| formula | symmetry | system | functional | result |
|---|---|---|---|---|
| Sr3Ta2TiO9 | P-3m1 | neutral Sr vacancy (site 2 of 2), 30-atom cell | TM | average DOS within approximately ±0.4 eV of the Fermi level 0.211 states/eV per atom |
| Y2PTe | R-3m | neutral Y interstitial, 28-atom cell | GAM | average DOS within approximately ±0.4 eV of the Fermi level 0.402 states/eV per atom |
| Zr2Pd4ZnAl | P-3m1 | Fe substituting for Pd (next to 4 Pd, 3 Zn and 4 Zr), 1 in 16 | DFT (PBEsol) | average DOS within approximately ±0.4 eV of the Fermi level 0.589 states/eV per atom |
| MnFe3Se4 | No. 111 | gold at the manganese position, 1 out of 4 | DFT (PBEsol) | average DOS within approximately ±0.4 eV of the Fermi level 0.915 states/eV per atom; spin polarization ratio near the Fermi energy -28.89 %; net spin magnetization integrated over the cell 4.118 μ_B; largest local spin magnetic moment μ_spin 2.534 μ_B |
| NiAs-type titanium monoselenide | No. 194 | magnesium at the titanium position, 1 out of 18 | DFT (r2SCAN) | average DOS within approximately ±0.4 eV of the Fermi level 0.734 states/eV per atom |
| Co7Ni | No. 225 | - | DFT (r2SCAN) | average DOS within approximately ±0.4 eV of the Fermi level 0.866 states/eV per atom; spin polarization ratio near the Fermi energy -72.19 %; largest local spin magnetic moment μ_spin 1.945 μ_B |
| Ca2Cu3InGa4 | No. 115 | lead at the indium position, 1 out of 4 | r2SCAN+rVV10 | average DOS within approximately ±0.4 eV of the Fermi level 0.352 states/eV per atom |
| Nb4Mn5Al | No. 123 | neutral vacancy on the niobium sublattice (14-fold site), supercell size: 40 atoms | DFT (PBEsol) | average DOS within approximately ±0.4 eV of the Fermi level 0.816 states/eV per atom; spin polarization ratio near the Fermi energy -30.63 %; net spin magnetization integrated over the cell 10.82 μ_B; largest local spin magnetic moment μ_spin 2.147 μ_B |